With GGA-PBEsol, we obtain for WVO4 [Pmn21] (remark: doubtful) a lowest optical phonon at the zone centre (negative if imaginary) of 104.0 cm⁻¹.